DFT results

Q: What does PET-OMat-S (machine-learned potential) give for ScInN2 in P3m1?
A: The formation energy is -0.8 eV/atom.

Task: estimate the PET-OMat-S (machine-learned potential) result for Al3TiCo in P3m1.
Answer: formation energy -0.3 eV/atom

Q: What does WC give for ZrTa3C4 in Pmmm (remark: doubtful: it includes the strain energy of another functional's geometry)?
A: The formation energy is -0.8 eV/atom.

Q: What does DFT (PBE) give for fluorite-type In2Pt?
A: The formation energy is -0.4 eV/atom.

Q: What does RPBE give for Al3NiPt in P3m1 (remark: doubtful: it includes the strain energy of another functional's geometry)?
A: The formation energy is -0.7 eV/atom.

Task: estimate the DFT (r2SCAN) result for Pt3Ni2 in P-3m1 (remark: doubtful: it includes the strain energy of another functional's geometry).
Answer: formation energy 0.1 eV/atom

Task: estimate the DFT-LDA result for ordered In0.25Ga0.75Sb in P-43m.
Answer: formation energy -0.1 eV/atom

Task: estimate the DFT (PBEsol) result for AlIn2P3 in I-4m2.
Answer: formation energy -0.3 eV/atom

Q: What does DFT (PBEsol) give for TaNbC2 in P-6m2?
A: The formation energy is -0.4 eV/atom.

Task: estimate the rev-vdW-DF2 result for InB3N4 in P-43m.
Answer: formation energy -0.3 eV/atom

Q: What does MACE-MPA-0 (machine-learned potential) give for PtRhCu2 in I-4m2?
A: The formation energy is 0.0 eV/atom.

Q: What does PET-OMAD-S (machine-learned potential) give for Pb3BaSe4 in Pm-3m?
A: The formation energy is -0.9 eV/atom.

Q: What does PET-MAD-S 1.6 (machine-learned potential) give for lanthanum diiodide in Fm-3m?
A: The formation energy is -1.7 eV/atom.

Q: What does PET-MAD-S 1.6+D3(BJ) (machine-learned potential) give for Al4SbP3 in P-43m?
A: The formation energy is -0.5 eV/atom.

Task: estimate the DFT (PBE) result for SnAg2Au in P-6m2.
Answer: formation energy 0.1 eV/atom

Q: What does DFT (r2SCAN) give for ordered Sc0.5Al0.5N in P4/nmm?
A: The formation energy is -1.7 eV/atom.